DFT results

Task: estimate the r2SCAN result for CrMn2GeS6 (R3).
Answer: net moment 1.0 μB per atom

Task: estimate the r2SCAN+U result for ZnUF6 (C2/m).
Answer: volume 17 Å³ per atom

Task: estimate the r2SCAN result for V5Mn4Pd (P4/mmm).
Answer: plasma frequency 4.21 eV, rms Fermi velocity 3.48 ×10⁵ m/s, resistivity times mean free path 11.7 ×10⁻¹⁶ Ω m², lowest plasma frequency 4.12 eV, highest plasma frequency 4.38 eV and resistivity times mean free path along best axis 10.9 ×10⁻¹⁶ Ω m²

Q: What does r2SCAN+rVV10 give for vacancy-ordered double perovskite Rb2TiCl6 (Fm-3m)?
A: The mean Bader charge (Rb) is 0.88 e, the mean Bader charge (Ti) is 2.12 e and the mean Bader charge (Cl) is -0.65 e.

Task: estimate the r2SCAN result for GaPt3Na2 (R-3m).
Answer: mean interband ε2 from 800 to 2500 nm 25

Task: estimate the r2SCAN+rVV10 result for C14H14O2Se (P-1).
Answer: mean Bader basin volume (C) 10.2 Å³, mean Bader basin volume (H) 6.6 Å³, mean Bader basin volume (O) 18.5 Å³ and mean Bader basin volume (Se) 29.8 Å³

Q: What does r2SCAN shifted to the HSE06 gap give for HfEuO3 (Imma)?
A: The refractive index at long wavelengths is 2.13, the electronic permittivity is 4.55, the refractive index at 589 nm is 2.29, the birefringence at long wavelengths is 0.016, the birefringence at 589 nm is 0.046 and the onset of direct absorption at 1 per μm is 2.22 eV.

Q: What does r2SCAN shifted to the HSE06 gap + spin-orbit coupling give for CuBiGe2S6 (C2/c)?
A: The refractive index at long wavelengths is 2.94, the electronic permittivity is 8.62, the refractive index at 589 nm is 3.45, the birefringence at long wavelengths is 0.126, the birefringence at 589 nm is 0.284 and the onset of direct absorption at 1 per μm is 1.65 eV.